Calculated properties

Q: What does r²SCAN+SOC give for Zn$_2$WMoN$_4$(11$\bar{2}$0) surface in P$\bar{6}$m2, No. 187 (d$_{slab}$ = 5.8 Å) (remark: doubtful: it includes the strain energy of another functional's geometry)?
A: The surface energy is 2.62 J/m2.

Task: estimate the PET-OMAD-S (machine-learned potential) result for KLi$_2$SbSe$_4$(100) surface in I$\bar{4}$2m, No. 121 (d$_{slab}$ = 10.5 Å).
Answer: surface energy 0.25 J/m2

Task: estimate the DFT-PBEsol result for Sr$_2$SiO$_4$(010) surface in P2$_1$/m, No. 11 (d$_{slab}$ = 14.2 Å).
Answer: surface energy 0.65 J/m2

Q: What does PET-OMat-S (machine-learned potential) give for ScAgZn$_2$(110) surface in F$\bar{4}$3m, No. 216 (d$_{slab}$ = 9.0 Å)?
A: The surface energy is 1.04 J/m2.

Task: estimate the DFT-PBEsol result for CaAs(10$\bar{1}$0) surface in P$\bar{6}$2m, No. 189 (d$_{slab}$ = 4.5 Å).
Answer: surface energy 0.91 J/m2

Q: What does DFT-r2SCAN give for Ca$_3$Mg$_4$(101) surface in I4/mmm, No. 139 (d$_{slab}$ = 3.7 Å)?
A: The surface energy is 0.67 J/m2.

Q: What does DFT-r2SCAN give for TlGaSe$_2$(100) surface in I4/mcm, No. 140 (d$_{slab}$ = 15.9 Å)?
A: The surface energy is 0.20 J/m2.

Q: What does r²SCAN+SOC give for BaSr$_2$Ca$_3$(110) surface in P4/mmm, No. 123 (d$_{slab}$ = 6.5 Å) (remark: doubtful: the cells may differ in a second way, such as a distortion that only some of them made, so their differences needn't come from the stated change)?
A: The surface energy is 0.38 J/m2.

Task: estimate the r²SCAN+D3(BJ)-ATM result for GaVO$_4$(001) surface in C2/m, No. 12 (d$_{slab}$ = 18.6 Å).
Answer: surface energy 0.56 J/m2

Q: What does DFT-PBEsol give for FeBi$_2$(101) surface in I4/mcm, No. 140 (d$_{slab}$ = 4.4 Å)?
A: The surface energy is 0.60 J/m2.

Task: estimate the DFT-PBEsol result for Pd$_2$NiSb$_6$(10$\bar{1}$0) surface in P$\bar{3}$1m, No. 162 (d$_{slab}$ = 17.2 Å).
Answer: surface energy 0.81 J/m2

Q: What does MACE-MPA-0 (machine-learned potential) give for Sr$_2$O$_5$I(001) surface in C2, No. 5 (d$_{slab}$ = 16.9 Å)?
A: The surface energy is 0.55 J/m2.

Task: estimate the r²SCAN+rVV10 result for the (001) surface of TiV3 in Cmcm (10.5 Å film).
Answer: surface energy 2.58 J/m2

Task: estimate the DFT (LDA) result for the (11-20) surface of AlNbCN in P3m1 (9.7 Å film) (remark: doubtful: it includes the strain energy of another functional's geometry).
Answer: surface energy 1.89 J/m2

Task: estimate the HISS result for the (11-20) surface of YScAl2N4 in R3m (6.2 Å film) (remark: doubtful: it includes the strain energy of another functional's geometry).
Answer: surface energy 2.14 J/m2

Task: estimate the r²SCAN+SOC result for YPd$_3$Au$_4$(100) surface in Immm, No. 71 (d$_{slab}$ = 9.9 Å) (remark: doubtful: it includes the strain energy of another functional's geometry).
Answer: surface energy 1.38 J/m2

Task: estimate the DFT-HSE06 result for MnPtF$_6$(10$\bar{1}$0) surface in R$\bar{3}$, No. 148 (d$_{slab}$ = 4.5 Å) (remark: not the ground state; doubtful: it includes the strain energy of another functional's geometry).
Answer: surface energy 0.51 J/m2

Task: estimate the SOGGA result for Sc$_2$Pd$_2$Ag(100) surface in P4/mbm, No. 127 (d$_{slab}$ = 14.7 Å) (remark: doubtful: it includes the strain energy of another functional's geometry).
Answer: surface energy 1.62 J/m2

Task: estimate the BEEF-vdW result for the (010) surface of SrPtCuAl5 in Imm2 (10.9 Å film) (remark: doubtful: it includes the strain energy of another functional's geometry).
Answer: surface energy 1.24 J/m2

Q: What does mBEEF give for Pt$_2$Al(100) surface in Pnma, No. 62 (d$_{slab}$ = 8.1 Å) (remark: doubtful: it includes the strain energy of another functional's geometry)?
A: The surface energy is 1.97 J/m2.

Q: What does DFT (LDA) give for ordered Cd$_{0.8}$Hg$_{0.2}$O(100) surface in C2/m, No. 12 (d$_{slab}$ = 14.4 Å) (remark: doubtful: it includes the strain energy of another functional's geometry)?
A: The surface energy is 1.54 J/m2.

Task: estimate the DFT-PBEsol result for CuVO$_3$(010) surface in Cm, No. 8 (d$_{slab}$ = 11.0 Å).
Answer: surface energy 0.88 J/m2

Task: estimate the DFT-r2SCAN result for RuPdGeSi(100) surface in Pmn2$_1$, No. 31 (d$_{slab}$ = 9.4 Å).
Answer: surface energy 1.74 J/m2

Task: estimate the DFT-HSE06 result for Au$_2$Ag$_2$SnBi(100) surface in I4mm, No. 107 (d$_{slab}$ = 8.3 Å) (remark: doubtful: it includes the strain energy of another functional's geometry).
Answer: surface energy 0.67 J/m2

Task: estimate the r²SCAN+D3(BJ) result for the (010) surface of YNbO4 in P2/c (16.2 Å film).
Answer: surface energy 1.66 J/m2

Q: What does DFT (LDA) give for ordered Cd$_{0.75}$Hg$_{0.25}$Te(11$\bar{2}$0) surface in P3m1, No. 156 (d$_{slab}$ = 11.5 Å) (remark: doubtful: it includes the strain energy of another functional's geometry)?
A: The surface energy is 0.29 J/m2.

Q: What does SevenNet-l3i5 (machine-learned potential) give for HgP$_2$(100) surface in Pna2$_1$, No. 33 (d$_{slab}$ = 14.7 Å)?
A: The surface energy is 0.18 J/m2.

Task: estimate the DFT-PBEsol result for SrPtIn(010) surface in Pnma, No. 62 (d$_{slab}$ = 9.1 Å).
Answer: surface energy 0.90 J/m2

Q: What does DFT-PBEsol give for BaO(10$\bar{1}$0) surface in P6$_3$/mmc, No. 194 (d$_{slab}$ = 15.6 Å)?
A: The surface energy is 0.47 J/m2.

Task: estimate the DFT-PBEsol result for the (010) surface of MgCd2Se3 in Imm2 (19.2 Å film).
Answer: surface energy 0.35 J/m2

Task: estimate the r²SCAN+SOC result for the (110) surface of Hf3SiN in Cmcm (6.4 Å film) (remark: doubtful: it includes the strain energy of another functional's geometry).
Answer: surface energy 2.36 J/m2

Q: What does DFT-HSE06 give for the (100) surface of Nb2Ti3C5 in C2/m (8.9 Å film) (remark: doubtful: it includes the strain energy of another functional's geometry)?
A: The surface energy is 3.99 J/m2.